[rev-vdW-DF2] 2×1-reconstructed (100) face of silicon with one hydrogen atom chemisorbed on every dimer atom, band of the rock of CH3 bonded to C (mixed with the C-C stretch of CH3 bonded to C; rock of CH3 bonded to N; the 4th highest in wavenumber of 4 such; 2 modes per cell) at the reacting site after the step Si-H* + Hf(NEtMe)4 → Si-Hf(NEtMe)3* + HNEtMe, cell area 1.2 nm² (remark: the product may have lower forms): mean harmonic wavenumber weighted by IR intensity = 876 cm^-1
[r²SCAN+rVV10] (101)-oriented alpha-cristobalite SiO2 with 4.9 Q3 Si-OH surface sites per nm², band of the O-H stretch of OH bonded to Si (one mode per cell) at the reacting site after the step O-HfCl3* + N2H4 → O-HfCl2(NHNH2)* + HCl (earlier: HfCl4 binds at O-H and loses Cl as HCl), cell area 1.6 nm² (remark: such values missed their lab check in r2SCAN+rVV10; the product may have lower forms): harmonic normal-mode frequency = 3826 cm^-1, fundamental frequency in the Morse oscillator model = 3640 cm^-1, harmonic frequency with H replaced by D = 2786 cm^-1